Crystal & System & Method & Remark & Ionisation energy [eV] \\
\hline
In$_3$GaTe$_2$Se$_2$ & atomically thin sheet, +2% in-plane uniaxial strain perpendicular to the shortest lattice vector, other dimensions fixed & PBE+D3 & - & 5.58 \\
ZrSnS2Se2 & sheet & LAK & doubtful & 6.35 \\
tungsten molybdenum sulfide WMoS$_4$ & atomically thin sheet, +2% in-plane biaxial strain & r²SCAN & - & 5.88 \\
BN & sheet, -0.75% biaxial strain in its plane & r²SCAN & - & 6.01 \\
GeSb2Te4 & sheet & r²SCAN & doubtful & 4.68 \\
GeSnS2Se2 & sheet, -2.4% biaxial strain in its plane & HSE & - & 6.02 \\
W$_2$MoS$_3$Se$_3$ & atomically thin sheet & PBE0@PBE & doubtful & 5.91 \\
bismuth sulfide Bi$_2$S$_3$ & atomically thin sheet, uniaxially strained by +1.5% along a shortest lattice vector & HSE06@PBE & - & 6.90 \\